First-principles data

At the DFT (r2SCAN) level, the (001) surface of MgAlSi (magnesium aluminum silicide) (space group Pnma, orthorhombic) shows a barrier to splitting gaseous H2 in r2SCAN of 0.53 eV, an energy of H2's fragments side by side in r2SCAN of -0.58 eV and a transition-state energy for splitting H2 in r2SCAN of 0.53 eV.

At the DFT (r2SCAN) level, the (0001) surface of AlB (aluminum boride) (space group P-3m1, trigonal) shows a barrier to splitting gaseous H2 in r2SCAN of 1.09 eV, a transition-state energy for splitting H2 in r2SCAN of 1.09 eV and an energy of H2's fragments side by side in r2SCAN of 0.44 eV.

At the DFT (r2SCAN) level, the (001) surface of Ni3ZnB2 (nickel zinc boride) (space group C2/m, monoclinic) (remark: on (001), nearest to Ni) shows a barrier to splitting gaseous H2 in r2SCAN of 0.49 eV, a transition-state energy for splitting H2 in r2SCAN of 0.49 eV and an energy of H2's fragments side by side in r2SCAN of -0.18 eV.

At the DFT (r2SCAN) level, the (103) surface of intermetallic Pt3Ga2Al4 (space group I4/mmm, tetragonal) shows a barrier to splitting gaseous H2 in r2SCAN of 0.47 eV, an energy of H2's fragments side by side in r2SCAN of -0.14 eV and a transition-state energy for splitting H2 in r2SCAN of 0.47 eV.

According to DFT (r2SCAN), the (001) surface of intermetallic Pd2CuAg5 (space group P4/mmm, tetragonal) (remark: on the second side of (001), nearest to Ag) has a barrier to splitting gaseous H2 in r2SCAN of 1.05 eV, an energy of H2's fragments side by side in r2SCAN of 0.51 eV and a transition-state energy for splitting H2 in r2SCAN of 1.05 eV.